First-principles data

hafnium silicate (100) with a rhodium (001) overlayer | r²SCAN+rVV10 (remark: this method failed a lab check: a work of adhesion's change between two substrates) | work of separation 1.24 J/m² | work of adhesion (at most twice the metal's surface energy) 1.24 J/m² | contact angle 127 degrees
cubic zinc diselenide (100) deposited on tetragonal lanthanum oxyfluoride (001) | r²SCAN+rVV10 | work of separation 0.80 J/m² | shortest distance across 2.07 Å | interface dipole 0.00 eV